Calculations on the hexagonal ScZn2Te3H(11-20) surface (No. 187) (5.8-Å-thick slab) with DFT-PBEsol yield a surface energy σ of 0.4 J m⁻².

With SCAN, we obtain for the (0001) surface of α-Ga2O3 (R-3c) (4.5 Å film) an ionization potential (IP) of 6.4 eV.

With PBE+D3(BJ), we obtain for a neutral native W interstitial in hexagonal WSe2 (No. 194) (24-atom simulation cell, -3% equibiaxial strain parallel to (0001)) a greatest distance moved by any host atom of 1.020 angstrom.

In the lab, TiO2 (phase not stated) shows an ionisation energy of 7.3 eV. With DFT-PBE, we obtain for the (010) surface of TiO2 (Pnma) (7.5 Å film) an ionization potential (IP) of 7.7 eV.

With PET-MAD-S 1.6+D3(BJ) (machine-learned potential), we obtain for a sheet of InSe (R3m) (3 layers) a cleaving energy of 0.3 J m⁻².

With DFT-PBEsol, we obtain for a neutral Cl vacancy defect in orthorhombic LiCl (No. 71) (32-atom simulation cell, -2% equibiaxial strain parallel to (110)) an average outward relaxation of the first-neighbor shell around the defect of -0.035 angstrom and a greatest distance moved by any host atom of 0.048 angstrom.

Calculations on hcp Tc (P63/mmc) with DFT-PBE yield a D(E) averaged from about 0.2 eV below to about 0.2 eV above EF of 0.974 states/eV per atom and an average Fermi velocity of 5.189 10⁵ m/s.

With HSE06@PBE, we obtain for the rock-salt RbF(001) surface (No. 225) (11.2-Å-thick slab) an ionization potential (IP) of 7.4 eV.

With DFT-PBE, we obtain for the cubic MoTe2(001) surface (No. 205) (10.1-Å-thick slab) (remark: doubtful: the cells may differ in a second way, such as a distortion that only some of them made, so their differences needn't come from the stated change) an average nearest-neighbor distance of 2.711 angstrom, a film thickness (nucleus to nucleus) of 7.817 angstrom and a minimum distance between any two atoms of 2.651 angstrom.

With PBEsol+D3, we obtain for the (11-20) surface of InAl2P2As (P3m1) (10.0 Å film) an electron affinity of 4.5 eV.

Calculations on a sheet of FeSe (P4/nmm) (3 layers) with revPBE (remark: doubtful) yield a D(E) averaged from about 0.2 eV below to about 0.2 eV above EF of 0.737 states/eV per atom.

Calculations on a free-standing 2D crystal of monoclinic Bi3SbTe6 (No. 6) (2-layer) with r2SCAN+rVV10 (remark: doubtful) yield an ionization potential (IP) of 5.2 eV.

With PET-OMat-S (machine-learned potential), we obtain for monoclinic ordered In0.2Al0.8P0.6As0.4 (No. 8) a softest optical mode frequency at q = 0 (negative if unstable) of 59.84 cm^-1.

With DFT (LDA), we obtain for the hexagonal KSnAs(10-10) surface (No. 186) (7.1-Å-thick slab) (remark: doubtful: it includes the strain energy of another functional's geometry) a surface energy σ of 0.7 J m⁻².

With DFT-PBE, we obtain for InGaAlP3 (Imm2) an a of 3.988 angstrom, a b of 3.995 angstrom and a c-axis lattice parameter of 17.01 angstrom.

Calculations on the (100) surface of Co6Pd (C2/m) (7.8 Å film) with DFT-PBEsol yield a work function of 4.5 eV.